Calculated properties

Within HSE06+D3, monoclinic LiH<sub>3</sub>S<sub>2</sub> [C2/m] is found to have a mean nearest-neighbour distance of S of 1.354 Å.
Ca4Si2Se7S [Pm] was studied in r²SCAN, where its mean nearest-neighbour distance of S equals 2.142 Å and its mean nearest-neighbour distance of Se equals 2.276 Å.